Relaxed structures from a DFT study of amorphous Ti54Al36N10; melt-quenched

They can include metastable forms, forms that only their symmetry keeps from distorting, and reference structures, such as a clean host or a free molecule. Many lattices were held, and may come from another functional. Learned potentials proposed many of the starting structures, and made any amorphous part.

A cell of the glass (50 Al, 14 N and 76 Ti atoms), relaxed in PBEsol with its volume free:
140
Lattice="12.8768 0 0 0 12.8768 0 0 0 12.8768" pbc="T T T"
Al 7.494 5.443 0.017
Ti 2.217 6.829 0.008
Al 0.236 0.324 0.096
Ti 4.682 5.252 0.233
Ti 10.444 9.432 0.221
Ti 12.513 2.952 0.278
Ti 6.151 0.05 0.458
Al 4.318 2.584 0.478
Al 3.489 0.157 0.58
Al 8.935 3.215 0.744
N 7.338 1.879 0.763
Al 8.103 7.999 1.008
Al 9.118 11.664 1.045
Al 10.564 0.939 1.098
Ti 0.004 5.595 1.084
Ti 0.305 8.68 1.293
N 5.83 10.986 1.282
Ti 1.61 11.316 1.413
N 0.981 3.819 1.512
Al 10.709 7.255 1.621
Al 3.054 8.978 1.566
Ti 6.487 3.419 1.735
Ti 2.002 2.106 1.891
Al 11.697 11.105 1.851
Al 10.701 4.592 2.092
Ti 5.688 9.08 2.244
Al 6.556 6.293 2.403
Ti 8.021 1.148 2.524
Al 4.022 6.783 2.624
Ti 4.322 11.517 2.603
Ti 12.679 0.533 2.724
Ti 2.033 5.011 2.747
Ti 7.119 11.36 2.773
Al 4.766 1.274 2.868
Al 9.188 9.692 2.919
Ti 4.463 4.058 3.11
Ti 12.853 3.393 3.235
Ti 8.345 4.369 3.332
Al 10.447 2.132 3.43
Ti 1.506 7.655 3.624
N 1.131 1.638 3.672
Ti 11.683 8.94 3.658
Ti 12.051 6.201 3.832
N 5.667 7.767 3.788
Ti 2.177 10.184 3.758
Ti 9.843 12.362 3.806
Al 9.347 6.998 4.006
Al 6.579 2.578 4.368
Ti 2.165 12.821 4.4
Ti 2.462 2.846 4.564
Ti 12.368 11.398 4.6
Al 6.854 9.247 4.731
Ti 10.427 4.37 4.862
N 12.781 7.806 4.918
Ti 4.027 8.374 5.033
Ti 5.896 6.317 5.142
Ti 7.089 12.637 5.124
Ti 12.587 1.414 5.204
Ti 3.107 5.691 5.221
Al 4.688 11.077 5.223
N 1.352 11.153 5.296
Ti 4.555 0.991 5.59
Ti 8.882 1.771 5.572
Ti 9.197 10.425 5.729
N 9.069 12.54 5.724
Al 4.793 3.703 5.933
Ti 1.086 9.225 5.935
Ti 0.162 3.987 6.011
Al 7.827 4.598 6.067
Al 0.667 6.52 6.144
Ti 11.083 7.792 6.218
N 4.356 6.814 6.39
Ti 8.204 7.532 6.449
Ti 10.841 12.768 6.661
Al 2.157 1.485 6.769
Al 10.916 2.645 6.883
Al 6.662 2.074 7.025
Ti 0.778 12.051 7.007
Ti 2.439 4.159 7.221
Ti 10.582 5.297 7.211
Al 11.6 10.255 7.214
Ti 6.751 10.127 7.436
Al 3.425 12.118 7.442
Al 3.819 9.619 7.56
Al 8.283 12.641 7.583
N 9.803 7.041 7.75
Ti 2.709 7.235 7.698
Ti 5.597 7.7 7.734
Ti 4.563 5.372 7.997
Ti 12.856 1.709 8.093
Al 8.829 3.384 8.147
Al 0.078 8.262 8.157
N 7.434 8.298 8.201
Al 5.767 12.731 8.199
Ti 4.336 2.219 8.376
Ti 9.377 8.879 8.447
Al 0.35 5.429 8.551
Ti 8.079 6.244 8.676
Al 9.965 11.401 9.028
Ti 10.242 1.142 9.141
Al 6.44 3.894 9.147
Ti 1.775 10.269 9.228
Ti 2.077 0.473 9.305
Ti 11.297 3.846 9.528
Ti 10.946 6.71 9.489
Al 12.464 12.097 9.484
Ti 1.79 3.256 9.568
Ti 7.482 1.567 9.693
Ti 4.755 10.731 9.92
N 3.311 1.949 10.11
Ti 6.843 8.754 10.081
Ti 11.555 9.443 10.226
Al 2.879 5.688 10.306
Al 1.137 7.641 10.3
Ti 4.005 8.179 10.266
Ti 7.206 11.841 10.339
Ti 8.611 4.36 10.629
Al 6.081 6.091 10.62
Al 12.616 1.665 10.684
Al 4.285 3.537 10.798
Ti 4.747 0.641 10.856
Al 9.072 9.96 10.967
Ti 0.306 4.997 11.23
N 6.674 0.712 11.346
Ti 9.006 7.306 11.41
N 5.419 9.365 11.415
Al 2.324 11.89 11.447
Al 10.21 2.353 11.482
Ti 10.608 12.207 11.626
Ti 2.184 1.821 11.81
Ti 6.637 2.811 11.945
Al 2.054 9.384 12.02
Al 12.005 7.424 12.06
Al 10.684 5.065 12.19
Al 12.751 10.701 12.214
Ti 8.396 0.75 12.361
Ti 7.057 10.179 12.691
Ti 4.445 10.536 12.744
Ti 2.212 4.246 12.805
Ti 5.547 7.766 12.807

A cell of the glass (50 Al, 14 N and 76 Ti atoms), relaxed in PBEsol with its volume free:
140
Lattice="12.8872 0 0 0 12.8872 0 0 0 12.8872" pbc="T T T"
Al 5.011 2.016 0.005
Ti 2.268 10.048 0.085
N 2.672 4.562 0.186
Al 6.733 4.514 0.256
N 10.792 5.129 0.412
Ti 2.511 2.59 0.531
Al 0.072 1.765 0.71
Al 10.847 11.872 0.846
N 3.545 0.885 0.864
Ti 5.348 6.735 0.853
Al 0.503 7.95 0.899
Ti 8.03 6.869 0.982
Ti 8.581 0.428 1.191
Al 4.74 9.634 1.335
Ti 7.186 10.97 1.304
Ti 9.272 4.245 1.499
Ti 5.14 12.655 1.508
Ti 4.103 4.598 1.648
Al 1.399 5.304 1.629
Ti 2.063 12.612 1.581
Ti 11.943 4.105 1.774
Ti 10.752 6.808 1.779
Ti 9.532 9.585 1.826
Ti 10.699 1.614 1.938
Al 2.914 7.517 2.07
Al 6.637 2.473 2.292
Ti 12.681 10.6 2.253
Ti 3.893 1.99 2.646
N 9.037 5.954 2.587
Al 6.718 8.558 2.613
N 10.406 3.366 2.927
Al 2.49 10.219 2.91
Ti 7.168 5.224 2.994
Ti 1.362 2.92 3.156
Ti 12.828 0.348 3.278
Ti 10.041 12.13 3.314
Al 7.298 12.73 3.432
Ti 0.499 8.186 3.537
Al 4.992 6.765 3.604
Ti 5.124 11.052 3.613
Ti 9.006 2.079 3.761
N 10.895 0.976 3.922
Ti 8.893 7.535 3.85
Al 12.738 5.416 4.017
N 11.945 11.472 3.98
Ti 9.889 4.868 4.135
Al 2.848 12.845 4.066
Ti 5.125 4.083 4.164
Al 8.101 10.132 4.19
Ti 2.584 5.527 4.301
Ti 11.722 2.724 4.437
Ti 10.909 9.772 4.472
Ti 5.65 1.344 4.839
Ti 3.139 8.387 4.811
Ti 0.717 10.837 4.931
Al 11.162 7.204 5.122
Al 3.26 2.497 5.294
Al 7.163 6.335 5.466
Ti 5.863 8.885 5.536
Al 7.642 3.619 5.555
Al 1.039 3.623 5.748
Ti 11.483 12.708 5.652
Ti 3.681 10.99 5.763
Al 6.282 11.653 5.846
Al 8.261 0.715 5.927
N 2.631 6.854 5.983
Ti 0.765 7.631 6.038
Ti 4.563 6.334 6.191
Ti 1.607 0.338 6.348
Al 9.342 11.054 6.378
Ti 8.952 8.356 6.61
Al 9.499 5.721 6.747
N 0.185 11.751 6.698
Al 5.209 3.677 6.766
Al 12.204 2.078 7.048
Al 12.081 5.015 6.966
Ti 4.482 0.842 7.248
Ti 9.763 3.076 7.234
Ti 2.215 5.465 7.317
N 3.188 12.211 7.353
Al 3.908 8.777 7.537
Ti 11.816 10.313 7.453
Ti 1.79 10.786 7.612
Al 6.497 7.432 7.77
Al 11.308 7.534 7.763
Al 2.212 2.466 7.907
Al 7.2 9.91 7.85
Ti 9.754 0.117 8.104
Ti 7.224 2.19 8.141
Ti 7.044 12.557 8.141
Ti 7.426 5.028 8.293
Ti 4.74 11.226 8.412
Ti 12.759 12.844 8.441
Al 0.847 8.601 8.583
Al 4.832 5.531 8.812
N 9.129 1.959 8.86
Al 4.629 2.862 9.093
Ti 2.52 0.004 9.2
Ti 9.58 10.228 9.182
Ti 0.053 3.493 9.306
Ti 10.599 5.41 9.464
Ti 0.386 6.173 9.476
Al 2.992 7.215 9.607
Ti 10.977 1.791 9.671
Al 2.544 4.595 9.752
Ti 8.469 7.679 9.833
N 8.45 5.59 9.947
Al 5.679 8.897 9.864
Ti 8.919 3.594 10.017
Ti 5.283 0.442 10.122
Ti 11.382 8.399 10.153
Ti 3.066 9.952 10.155
Ti 0.593 10.834 10.154
Ti 7.184 11.101 10.325
Ti 8.456 0.738 10.417
Ti 11.159 11.968 10.537
N 12.311 4.852 10.685
Al 2.781 2.214 10.793
Al 6.531 2.864 10.813
Ti 0.369 1.221 10.952
Ti 6.561 6.252 10.957
Al 0.934 8.317 11.209
Ti 4.327 4.369 11.71
N 8.129 7.386 11.841
Ti 11.208 3.645 11.882
Ti 1.046 4.148 11.854
Ti 9.286 5.649 11.891
Al 4.289 8.229 11.903
Al 5.016 10.916 11.923
Ti 3.027 12.73 11.999
Ti 12.065 6.271 12.104
Al 9.132 10.799 12.082
Al 10.68 1.03 12.19
Al 6.737 0.07 12.296
Ti 2.5 6.411 12.321
Al 9.83 8.193 12.352
Ti 6.927 8.88 12.373
Ti 11.843 9.748 12.432
Al 8.565 2.56 12.473
Al 0.346 11.961 12.604

A cell of the glass (50 Al, 14 N and 76 Ti atoms), relaxed in PBEsol with its volume free:
140
Lattice="12.9128 0 0 0 12.9128 0 0 0 12.9128" pbc="T T T"
Ti 9.335 1.577 0.11
Al 12.674 3.994 0.075
Al 12.786 7.149 0.051
Al 3.747 1.042 0.237
Al 6.337 1.132 0.176
Ti 6.239 10.603 0.298
Ti 8.481 5.121 0.859
Ti 6.75 7.716 0.873
Al 11.972 1.385 1.002
Al 5.67 3.761 1.085
Al 2.21 8.173 1.057
Ti 0.396 11.641 1.222
Al 10.56 12.146 1.377
Ti 4.277 6.111 1.511
Al 2.967 3.365 1.564
Al 11.218 5.954 1.621
Ti 3.743 11.576 1.591
Ti 8.508 10.067 1.742
Al 7.873 12.678 1.733
Ti 1.058 5.583 1.828
Al 9.255 7.588 1.786
N 6.584 9.558 1.982
Ti 2.026 0.625 2.247
Ti 7.667 2.582 2.154
Ti 4.632 8.958 2.15
Ti 10.572 3.618 2.386
Al 11.303 10.051 2.432
N 5.71 7.154 2.533
Ti 5.16 1.087 2.602
Ti 7.108 5.633 2.829
N 11.714 1.997 2.93
Ti 0.552 2.902 2.856
Ti 12.741 7.839 2.915
Ti 9.82 1.242 2.98
Al 1.747 10.205 3.056
Ti 6.121 11.101 3.286
Ti 12.235 0.028 3.501
Al 5.062 4.09 3.517
Al 2.576 7.665 3.562
Ti 7.021 8.393 3.625
Ti 2.38 5.089 3.927
Al 7.376 0.552 4.04
Al 3.116 2.43 4.032
Ti 12.349 5.199 4.135
Al 9.631 8.944 4.102
Ti 9.537 11.728 4.179
Ti 9.387 6.148 4.285
Ti 4.929 6.795 4.343
Al 8.753 3.469 4.416
N 10.53 4.384 4.407
Al 3.756 12.567 4.389
N 10.607 0.509 4.741
Ti 4.038 9.788 4.805
Ti 11.42 2.52 4.943
Ti 11.873 10.285 4.875
Al 1.126 1.12 5.141
Al 5.975 2.325 5.28
Al 11.595 7.582 5.379
Al 1.13 8.805 5.416
Al 1.354 11.459 5.39
Ti 6.963 5.012 5.664
N 5.133 8.401 5.711
Al 7.529 10.15 5.731
Ti 1.263 3.649 5.767
Ti 9.166 1.188 5.948
Ti 3.991 4.41 5.959
Ti 6.078 12.411 6.046
Al 0.941 6.285 6.092
N 8.512 6.233 6.166
Ti 11.787 12.718 6.198
Ti 10.105 4.793 6.448
Ti 3.426 7.428 6.436
Ti 3.538 1.702 6.582
Ti 6.663 7.51 6.61
Ti 9.279 8.033 6.687
Al 9.853 10.951 7.033
Ti 3.625 12.054 7.095
N 2.673 3.419 7.19
Ti 5.115 9.724 7.344
Al 8.077 3.165 7.369
Ti 12.484 10.113 7.369
Al 2.381 9.775 7.505
Al 10.973 2.296 7.792
Al 12.538 4.585 7.792
N 2.496 0.622 7.887
Ti 5.954 1.641 7.943
Al 1.048 12.297 7.924
Ti 1.179 2.161 8.018
Al 5.147 5.762 7.998
Ti 2.237 5.239 8.11
Ti 11.487 7.279 8.081
Ti 8.225 5.697 8.199
Ti 8.362 0.127 8.299
N 7.891 7.729 8.261
Ti 7.616 9.679 8.406
Ti 1.012 7.801 8.522
Ti 3.974 3.401 8.742
Ti 5.793 12.035 8.723
Ti 11.51 12.772 8.887
N 12.2 9.04 9.021
Ti 3.713 8.036 9.296
Al 10.666 5.114 9.544
Ti 3.601 0.907 9.608
N 2.162 6.583 9.62
Ti 9.358 7.713 9.608
Ti 6.441 4.04 9.719
Al 3.353 10.97 9.657
N 5.267 2.309 9.789
Ti 9.033 2.851 9.805
Ti 6.531 7.264 9.784
Ti 10.492 10.275 9.783
Ti 0.573 10.418 9.893
Al 0.774 0.621 10.279
Al 1.94 3.226 10.406
Ti 0.482 5.532 10.44
Ti 3.804 5.575 10.384
Al 5.677 9.731 10.422
Al 7.705 11.398 10.375
Ti 6.797 1.171 10.471
Al 9.646 0.429 10.651
Ti 11.807 2.443 10.691
Ti 11.953 7.98 10.651
Al 8.361 5.627 11.01
N 10.135 8.689 11.168
Ti 1.943 7.576 11.344
Al 4.929 12.235 11.445
Ti 4.545 3.065 11.573
Ti 8.2 8.99 11.693
Ti 11.88 12.242 11.773
Ti 2.09 12.118 12.014
Al 7.486 3.254 12.073
Al 10.244 4.114 12.124
Al 5.957 5.558 12.104
Ti 4.617 7.889 12.104
Ti 3.401 9.999 12.267
Al 0.569 9.698 12.395
Al 9.04 11.515 12.426
Al 2.397 4.997 12.497
Ti 1.334 1.841 12.647
Ti 10.839 9.526 12.796
